First-principles data

When interstitial Pd in CaF2 (space group Fm-3m) is calculated with r²SCAN with HSE06 band edges (remark: a lower state may be missing; less sure for a partly filled d or f shell; an unsure finite-size correction; the carriers may be the host's own; a charge may not be stable; the host's gap may be too narrow), the transition level above valence band (+3/+2) is 1.07 eV and the transition level below conduction band (+3/+2) is 8.37 eV.

When Ni in an interstitial position (Ni<sub>i</sub>) in sapphire (alumina) (net spin 0 μB at charge 0 and 1 μB at charge -1) is calculated with r2SCAN (remark: one charge is never the lowest (negative U); this method missed its lab check), the transition level above valence band (0/-1) is 7.05 eV and the transition level below conduction band (0/-1) is 0.10 eV.

When CF on S's site in free-standing monolayer 2H-WS2 is calculated with HSE06 (remark: such values missed their lab check), the transition level above valence band (0/-1) is 0.66 eV, the transition level below conduction band (0/-1) is 1.70 eV and the transition level relative to the vacuum level (0/-1) is -5.45 eV.

We ran HISS on an Al-for-Si substitution (AlSi) in zircon-type ZrSiO<sub>4</sub> (net spin 2 μB at charge +1 and 1 μB at charge 0) (remark: the same atoms are lower as another defect; this method missed its lab check) and found that its transition level above valence band (+1/0) is 0.78 eV and its transition level below conduction band (+1/0) is 6.63 eV.

We ran HISS on a Ga monovacancy (VGa) in 3C-gallium phosphide (net spin 1 μB at charge -2 and 0 μB at charge -3) (remark: this method missed its lab check) and found that its transition level above valence band (-2/-3) is 1.41 eV and its transition level below conduction band (-2/-3) is 1.14 eV.

When Ti on Si's site next to a vacancy of N in beta-Si3N4 (space group P63/m) (in its lowest form at each charge) is calculated with DD-r²SCAN (remark: not checked against measurements), the transition level above valence band (+1/0) is 2.32 eV, the pressure coefficient of the transition level's height above the valence band (+1/0) is 5 meV/GPa and the pressure coefficient of the transition level's depth below the conduction band (+1/0) is 10 meV/GPa.

We ran r2SCAN on an Au-for-Ti substitution (AuTi) in rutile titanium dioxide (space group P4<sub>2</sub>/mnm) (net spin 0 μB at charge +1 and 1 μB at charge 0) (remark: one charge is never the lowest (negative U); depends on the cell's size; a lower state was found; this method missed its lab check) and found that its transition level above valence band (+1/0) is 1.15 eV and its transition level below conduction band (+1/0) is 1.06 eV.

When a C–C defect pair (CO–CO) in ordered Hf<sub>0.5</sub>Zr<sub>0.5</sub>O<sub>2</sub> (space group Pc) (an ordered alloy, in its lowest form at each charge) is calculated with HSE06 (remark: its two charges lie on unlike sites or axes; not checked against measurements), the transition level above valence band (0/-2) is 4.08 eV, the pressure coefficient of the transition level's height above the valence band (0/-2) is -2 meV/GPa and the pressure coefficient of the transition level's depth below the conduction band (0/-2) is 13 meV/GPa.